Computed values

PET-OMAD-S+D3(BJ) (machine-learned potential) predicts that Cs2TlCl3 (Immm) (-1.5% biaxial strain in the (001) plane) has a lowest ω$_{opt}$(Γ) (< 0 if imaginary) of -28.77 1/cm.
HISS predicts that Ba1 La2 O2 (I4/mmm) has a lowest ω$_{opt}$(Γ) (< 0 if imaginary) of 17.93 1/cm.
HSE06+D3(BJ) gives Hf3Te2 (I4/mmm) (+1.5% biaxial strain in the (001) plane) a lowest ω$_{opt}$(Γ) (< 0 if imaginary) of 68.94 1/cm.
DFT-PBEsol predicts that tin triphosphide (Pmm2) has a lowest ω$_{opt}$(Γ) (< 0 if imaginary) of -216.6 1/cm.
DFT-PBEsol gives Nb5 Pd1 (Cmmm) a lowest ω$_{opt}$(Γ) (< 0 if imaginary) of 112.4 1/cm.
GAM gives Hf2Ru (P4/mmm) (on the lattice of Ta2Ru) a lowest ω$_{opt}$(Γ) (< 0 if imaginary) of 82.81 1/cm.
HISS gives CuAl (Pm-3m) (+1.6% biaxial strain in the (001) plane) a lowest ω$_{opt}$(Γ) (< 0 if imaginary) of 247.4 1/cm.
AM05 gives Ni1 Pd1 Sn1 (P4/nmm) a lowest ω$_{opt}$(Γ) (< 0 if imaginary) of 52.66 1/cm.